{"compound": "bare Ni(111) surface", "system": "ordered monolayer of the sulfonic acid C6H6O3S (R-SO3H → RSO3* + ½ H2, R = phenyl), Γ = 3.85 molecules nm⁻², 2/cell", "method": "BEEF-vdW on rev-vdW-DF2 geometries", "remark": "not checked against measurements; uncertain by about 0.2 μB", "adsorption-induced change in the spin magnetic moment of the ferromagnetic slab [μB per molecule]": 0.2}